Simulation summary

1. low-density a-InGaZnO4 model with ρ = 4.75 g·cm⁻³, O atom (bonded to 2 Ga and 1 Zn at 1.85 to 1.91 Å), pristine, quenched model 6: DFT-r2SCAN (remark: such values missed their lab check; a learned potential made the glass) C_Q(¹⁷O) 5.96 MHz, EFG asymmetry parameter η 0.33
2. amorphous indium-zinc oxide (1:5 In:Zn), O atom (bonded to 1 In and 3 Zn; 2.47 Å from the defect) at interstitial H (charge +1; as a hydroxyl; nearest metals Zn at 2.4 Å, Zn at 2.5 Å, Zn at 2.5 Å, Zn at 2.6 Å and Zn at 2.7 Å): DFT-r2SCAN (remark: such values missed their lab check; a learned potential made the glass; includes a lasting rearrangement of the glass) C_Q(¹⁷O) 1.41 MHz, EFG asymmetry parameter η 0.70
3. amorphous In-Ga-Zn oxide (In:Ga:Zn = 2:1:2), O atom (bonded to 1 In, 1 Ga and 1 Zn; 2.60 Å from the defect) at an O vacancy (charge +2; the missing O was bonded to 1 In and 2 Ga; nearest metals Ga at 2.6 Å, In at 2.7 Å, Ga at 2.8 Å, Zn at 3.3 Å and Ga at 3.3 Å): HSE06 on r2SCAN geometries (remark: such values missed their lab check; a learned potential made the glass) C_Q(¹⁷O) 4.91 MHz
4. amorphous indium-zinc oxide (1:1 In:Zn), O atom (bonded to 4 Zn; 3.41 Å from the defect) at interstitial H (charge +1; as a hydroxyl; nearest metals Zn at 2.4 Å, In at 2.5 Å, Zn at 2.6 Å, In at 2.6 Å and In at 2.7 Å): HSE06 on r2SCAN geometries (remark: such values missed their lab check; a learned potential made the glass) C_Q(¹⁷O) 2.61 MHz